Co3Ga3Ge (R-3m) | r2SCAN meta-GGA | plasma frequency ω_p: 5.41 eV | root-mean-square Fermi velocity: 5.94 ×10⁵ m/s | product of resistivity and mean free path: 10.9 ×10⁻¹⁶ Ω m² | minimum plasma energy ħω_p: 5.30 eV | ω_p,max: 5.46 eV | product of bulk resistivity and mean free path (ρ_0λ) along the optimal axis: 10.8 ×10⁻¹⁶ Ω m²
Ga1 La4 Zn2 (R3̄m) | r2SCAN meta-GGA | product of resistivity and electron mean free path along the least favourable axis: 28.4 ×10⁻¹⁶ Ω m²
F4 Na1 Ni1 (P2₁/c) | HSE06 hybrid DFT | calculated band gap: 3.24 eV
LiZrRhGe (F-43m) | r2SCAN meta-GGA | NN Li–Ge separation: 2.69 Å | NN Li–Zr separation: 2.69 Å | NN Zr–Rh separation: 2.69 Å
Br6 In2 K1 Ti1 (P1̄) | r²SCAN+U+rVV10 | energy above the convex hull: 38 meV per atom | calculated density: 3.98 g/cm3
Co1 Ni1 Pd1 Pt1 (I4̄m2) | r2SCAN meta-GGA | E_form: -0.07 eV/atom
Mo1 Nb1 O6 Sn1 (P4₂nm) | r²SCAN+U | 5s orbital population per Sn atom (occupied states): 0.6 | occupied Sn 5s band centre relative to the VBM: -7.90 eV | 5p orbital population per Sn atom (occupied states): 0.8 | occupied Sn 5p band centre relative to the VBM: -5.66 eV | 4d orbital population per Nb atom (occupied states): 2.5 | occupied Nb 4d band centre relative to the VBM: -5.24 eV
Ag2 O12 Sr1 V4 (P4/nbm) | r2SCAN meta-GGA | modulus of elasticity in shear: 22.2 GPa | E: 59.2 GPa | Poisson's ratio: 0.33 | calculated density: 4.20 g/cm3 | bulk modulus under hydrostatic loading: 59.2 GPa | A^U: 0.08
Cr1 F3 (P4/mbm) | r²SCAN+U | electron mass m* in the basal (ab) plane: 1.3 m_0 | conduction-band effective mass along c: 1.4 m_0
As4 Fe3 O16 Zn3 (P2₁/c) | r²SCAN+U | single-crystal elastic constant C44: 25.4 GPa | single-crystal elastic constant C55: 36.3 GPa | single-crystal elastic constant C66: 25.7 GPa | single-crystal elastic constant C15: 5.1 GPa | single-crystal elastic constant C25: -7.5 GPa | single-crystal elastic constant C35: -8.1 GPa
Mn2 P2 Ra1 (I4/mmm) | r2SCAN meta-GGA | mean Bader charge on radium atoms: 1.41 e | mean Bader charge on manganese atoms: 0.84 e | mean Bader charge on phosphorus atoms: -1.54 e
Ag1 Pt1 Te4 (C2/m) | r²SCAN+rVV10 | R(450 nm): 66 % | R(550 nm): 71 % | R(633 nm): 72 % | R(650 nm): 72 %
NbV2Al2 (C2/m) | r2SCAN meta-GGA | smallest vanadium–vanadium separation d_min: 2.57 Å | NN Nb–V separation: 2.63 Å | NN V–Al separation: 2.70 Å
Ge1 Li2 Mn1 Se4 (Pmn2₁) | r2SCAN meta-GGA | magnitude of C_Q(Mn): 9.32 MHz | highest ν_NQR(Mn): 2.78 MHz | principal component of the electric field gradient at the germanium site: -0.56 ×10²¹ V/m² | η_Q(Ge): 0.59 | magnitude of C_Q(Ge): 2.66 MHz | highest ν_NQR(Ge): 0.430 MHz
Bi1 Cl2 F1 (Immm) | r²SCAN+rVV10 | mean Bader charge on bismuth atoms: 1.96 e | mean Bader charge on chlorine atoms: -0.60 e | mean Bader charge on fluorine atoms: -0.77 e
FeAu3O6 (C2/m) | HSE06 hybrid DFT | max abs(m) in Fe atomic spheres: 4.02 μB
C₁₂H₁₇NO₃S (P1̄) | r²SCAN+rVV10 | pressure derivative of the band gap: -45.7 meV/GPa | calculated volumetric deformation potential of the energy gap: 0.54 eV | calculated a_V (lowest direct gap): 0.56 eV | bulk modulus under hydrostatic loading: 11.8 GPa
In8 La1 (I4/mmm) | r2SCAN meta-GGA | plasma frequency ω_p: 5.34 eV | root-mean-square Fermi velocity: 7.26 ×10⁵ m/s | product of resistivity and mean free path: 13.8 ×10⁻¹⁶ Ω m² | minimum plasma energy ħω_p: 5.16 eV | ω_p,max: 5.68 eV | product of bulk resistivity and mean free path (ρ_0λ) along the optimal axis: 12.1 ×10⁻¹⁶ Ω m²
Bi6 O12 V1 (R3̄) | r2SCAN meta-GGA | mean Bader charge on bismuth atoms: 1.99 e | mean Bader charge on vanadium atoms: 2.36 e | mean Bader charge on oxygen atoms: -1.19 e
Sr2Ag3Al4Si (P-4m2) | r2SCAN meta-GGA | product of resistivity and electron mean free path along the least favourable axis: 29.0 ×10⁻¹⁶ Ω m²
hollandite-type KIr₄O₈ (C2/m) | r2SCAN meta-GGA | NN Ir–O separation: 1.96 Å | NN K–O separation: 2.61 Å
Cl6 Sr1 Zn2 (C2/c) | r²SCAN+rVV10 | energy above the convex hull: 49 meV per atom | atomization energy per atom: 3.35 eV/atom | calculated density: 3.10 g/cm3
La3RhSn5 (P-62m) | r2SCAN meta-GGA | interband part of Im ε(ω) at a photon energy of 0.5 eV: 60 | interband part of Im ε(ω) at a photon energy of 0.75 eV: 31 | interband part of Im ε(ω) at a photon energy of 1 eV: 24 | interband part of Im ε(ω) at a photon energy of 1.25 eV: 28 | interband part of Im ε(ω) at a photon energy of 1.5 eV: 26 | interband part of Im ε(ω) at a photon energy of 2 eV: 19
BaAg2SiTe2Se2 (C2) | r²SCAN+rVV10 | energy above the convex hull: 47 meV per atom | atomization energy per atom: 3.73 eV/atom | calculated density: 5.76 g/cm3 | formation energy with SOC: -0.747 eV/atom
Al2 La3 Pd4 (C2/m) | r2SCAN meta-GGA | real relative permittivity (n² − k²) at 633 nm: -6.0 | Im(ε) at 633 nm: 12
O11 Sb2 Sr6 (P1) | r2SCAN meta-GGA | calculated direct band gap with SOC: 3.35 eV
O4 Pb1 Pd2 (I4₁/a) | r2SCAN meta-GGA | single-crystal elastic constant C11: 193 GPa | single-crystal elastic constant C12: 111 GPa | single-crystal elastic constant C13: 76.0 GPa | single-crystal elastic constant C33: 233 GPa | single-crystal elastic constant C44: 54.2 GPa | single-crystal elastic constant C66: 56.0 GPa
Au1 Ga2 Mg2 (C2/m) | r2SCAN meta-GGA | plasma frequency ω_p: 6.00 eV | root-mean-square Fermi velocity: 9.45 ×10⁵ m/s | product of resistivity and mean free path: 13.7 ×10⁻¹⁶ Ω m² | minimum plasma energy ħω_p: 4.37 eV | ω_p,max: 6.85 eV | product of bulk resistivity and mean free path (ρ_0λ) along the optimal axis: 11.0 ×10⁻¹⁶ Ω m²
As2 Sr2 Zn1 (Ibam) | r²SCAN+rVV10 | magnitude of C_Q(Zn): 1.55 MHz | highest ν_NQR(Zn): 0.465 MHz | principal component of the electric field gradient at the arsenic site: -8.64 ×10²¹ V/m² | η_Q(As): 0.33 | magnitude of C_Q(As): 65.0 MHz | highest ν_NQR(As): 33.1 MHz
Bi2 Ir1 Zr6 (P6̄2m) | r2SCAN meta-GGA | orbital-resolved DOS at E_F for Zr 4d (eV⁻¹ per Zr atom): 0.75 | orbital-resolved DOS at E_F for Ir 5d (eV⁻¹ per Ir atom): 0.30 | orbital-resolved DOS at E_F for Bi 6s (eV⁻¹ per Bi atom): 0.005 | orbital-resolved DOS at E_F for Bi 6p (eV⁻¹ per Bi atom): 0.052
Sb3 Sc2 Y3 (P6₃/mcm) | r²SCAN+rVV10 | electronic density of states at the Fermi level N(E_F): 0.58 per eV per atom
Ba2 Ga1 Ir1 (R3m) | r²SCAN+rVV10 | small-sphere absorption in water over the 400–700 nm range: 24 μm²/μm³ | small-sphere absorption in water over the 700–1350 nm range: 8.3 μm²/μm³